DFT results

We ran r²SCAN on Na substituting for Ca in alpha-calcium fluoride (total spin moment of 2 μB in the +1 charge state and 1 μB in the 0 charge state) (remark: one charge would lose its carrier to a band; from an extrapolated curve; such barriers missed their lab check, and real ones can be far lower) and found that its classical capture barrier from the configuration-coordinate curves (hole capture at charge 0) is 0.58 eV and its Marcus capture barrier (hole capture at charge 0) is 0.59 eV.

We ran DD-r²SCAN on Au substituting for Ti in rutile titanium dioxide (total spin moment of 0 μB in the +1 charge state and 1 μB in the 0 charge state) (remark: one charge is never the lowest (negative U); depends on the cell's size; the host also self-traps holes; a lower state was found; such barriers missed their lab check, and real ones can be far lower) and found that its classical capture barrier from the configuration-coordinate curves (hole capture at charge 0) is 0.16 eV and its Marcus capture barrier (hole capture at charge 0) is 0.13 eV.

When H at an interstitial site in 2H-molybdenum disulfide (total spin moment of 1 μB in the 0 charge state and 0 μB in the -1 charge state) is calculated with DD-r²SCAN (remark: from an extrapolated curve; such barriers missed their lab check, and real ones can be far lower), the classical capture barrier from the configuration-coordinate curves (electron capture at charge 0) is 0.04 eV.

When a Zn monovacancy in zinc-blende ZnS (space group F-43m, cubic) (total spin moment of 1 μB in the -1 charge state and 0 μB in the -2 charge state) is calculated with r²SCAN (remark: one charge is never the lowest (negative U); less sure for a partly filled level; from an extrapolated curve; such barriers missed their lab check, and real ones can be far lower), the classical capture barrier from the configuration-coordinate curves (hole capture at charge -2) is 0.44 eV.

When a N antisite on the B site in h-boron nitride (total spin moment of 0 μB in the 0 charge state and 1 μB in the -1 charge state) is calculated with HSE (remark: a lower electronic state was found; the same atoms are lower as another defect; one vibration describes it poorly; such barriers missed their lab check, and real ones can be far lower), the classical capture barrier from the configuration-coordinate curves (electron capture at charge 0) is 0.58 eV.

When Mn substituting for B in cubic boron arsenide (total spin moment of 4 μB in the 0 charge state and 5 μB in the -1 charge state) is calculated with HISS (remark: from an extrapolated curve; such barriers missed their lab check, and real ones can be far lower), the classical capture barrier from the configuration-coordinate curves (hole capture at charge -1) is 0.45 eV.

We ran HSE on a defect pair of a Zn monovacancy and N substituting for O in wurtzite zinc oxide (total spin moment of 2 μB in the -1 charge state and 1 μB in the -2 charge state) (remark: one charge is never the lowest (negative U); the carrier changes its orbital on the way; from an extrapolated curve; such barriers missed their lab check, and real ones can be far lower) and found that its classical capture barrier from the configuration-coordinate curves (hole capture at charge -2) is 0.26 eV.

We ran r²SCAN on a defect pair of an In monovacancy and Mg substituting for In in bixbyite indium oxide (space group Ia-3, cubic) (6-fold O-coordinated In site (mean distance 2.18 Å) and 6-fold O-coordinated In site (mean distance 2.19 Å), total magnetic moment 4 μB for q = +2 and 3 μB for q = +1) (remark: the same atoms are lower as another defect; one charge would lose its carrier to a band; the host also self-traps holes; such barriers missed their lab check, and real ones can be far lower) and found that its classical capture barrier from the configuration-coordinate curves (hole capture at charge +1) is 0.21 eV.

When Se on C's site in C (space group Fd-3m) (net spin 1 μB at charge +1 and 0 μB at charge 0) is calculated with HISS (remark: from an extrapolated curve; such barriers missed their lab check, and real ones can be far lower), the classical capture barrier from the configuration-coordinate curves (electron capture at charge +1) is 0.80 eV.

When an In antisite on the P site in zinc-blende indium phosphide (total spin moment of 1 μB in the -1 charge state and 0 μB in the -2 charge state) is calculated with DD-r²SCAN (remark: such barriers missed their lab check, and real ones can be far lower), the classical capture barrier from the configuration-coordinate curves (electron capture at charge -1) is 0.01 eV, the Marcus capture barrier (electron capture at charge -1) is 0.01 eV and the Marcus capture barrier (hole capture at charge -2) is 1.22 eV.

When Sb substituting for Hf in HZO (space group Pc, monoclinic) (total magnetic moment 0 μB for q = -3 and 1 μB for q = -4, metastable configuration at q = -4) is calculated with DD-r²SCAN (remark: one charge is never the lowest (negative U); the same atoms are lower as another defect; from an extrapolated curve; such barriers missed their lab check, and real ones can be far lower), the classical capture barrier from the configuration-coordinate curves (electron capture at charge -3) is 0.22 eV and the Marcus capture barrier (electron capture at charge -3) is 0.21 eV.

We ran DD-r²SCAN on Al substituting for Ti in antiferrodistortive strontium titanate (total spin moment of 1 μB in the 0 charge state and 0 μB in the -1 charge state) (remark: one charge is never the lowest (negative U); depends on the cell's size; may include a distortion of the host itself; such barriers missed their lab check, and real ones can be far lower) and found that its classical capture barrier from the configuration-coordinate curves (electron capture at charge 0) is 0.95 eV.

When a defect pair of La substituting for Hf and C substituting for O in baddeleyite-type hafnium oxide (O site in a shell of 4 Hf, mean radius 2.20 Å, charge states 0 and -1 with net moments of 1 μB and 0 μB respectively) is calculated with DD-r²SCAN (remark: the host also self-traps holes; such barriers missed their lab check, and real ones can be far lower), the classical capture barrier from the configuration-coordinate curves (hole capture at charge -1) is 1.56 eV and the Marcus capture barrier (hole capture at charge -1) is 1.43 eV.

When Hf on Si's site next to interstitial F in α-quartz SiO2 (space group P3221) (net spin 0 μB at charge +1 and 1 μB at charge 0, in a metastable form at charge 0) is calculated with HSE (remark: it has rearranged away from the named sites; the same atoms are lower as another defect; the carrier changes its orbital on the way; one vibration describes it poorly; from an extrapolated curve; such barriers missed their lab check, and real ones can be far lower), the classical capture barrier from the configuration-coordinate curves (electron capture at charge +1) is 0.00 eV.

When N on O's site in cubic Y2O3 (space group Ia-3) (net spin 1 μB at charge +4 and 2 μB at charge +3, in a metastable form at charge +3) is calculated with DD-r²SCAN (remark: it has rearranged away from the named sites; one charge is never the lowest (negative U); from an extrapolated curve; such barriers missed their lab check, and real ones can be far lower), the classical capture barrier from the configuration-coordinate curves (electron capture at charge +4) is 1.18 eV.

We ran r²SCAN on Mg substituting for Cu in cuprous oxide (space group Pn-3m, cubic) (total magnetic moment 1 μB for q = 0 and 0 μB for q = -1, metastable configuration at q = 0) (remark: one charge would lose its carrier to a band; such barriers missed their lab check, and real ones can be far lower) and found that its classical capture barrier from the configuration-coordinate curves (electron capture at charge 0) is 0.08 eV, its Marcus capture barrier (electron capture at charge 0) is 0.08 eV and its Marcus capture barrier (hole capture at charge -1) is 2.09 eV.